Simulation summary

Fm-3m Pt(100) on Fm-3m MgSe(100), fit 2
functional: r2SCAN+rVV10
shortest distance across: 2.50 Å
interface dipole: 2.30 eV

hexagonal Mg(0001) on a rhombohedral La₄Ti₃O₁₂(0001) substrate
functional: r2SCAN+rVV10
shortest distance across: 2.04 Å
interface dipole: 1.93 eV

Fm-3m NbN(100) on R3m GeTe(11-20)
functional: r2SCAN+rVV10
shortest distance across: 2.13 Å
interface dipole: -1.60 eV

B2 VTc(100) on a monoclinic As₂Te₃(001) substrate
functional: r2SCAN+rVV10
shortest distance across: 2.39 Å
interface dipole: -0.362 eV